Calculated properties

| Crystal | Space group | Theory | Volume per atom [Å³ per atom] |
|---|---|---|---|
| Ca2CuAuP2 | P-6m2, #187 | DFT (r2SCAN) | 19.7 |
| Fe4Rh5 | I4/mmm, #139 | DFT (r2SCAN) | 13.4 |
| Rb4PbGe3Br12 | Im-3m, #229 | r2SCAN+rVV10 | 34.4 |
| La2Pd6Ga | P-3m1 | DFT (r2SCAN) | 19.0 |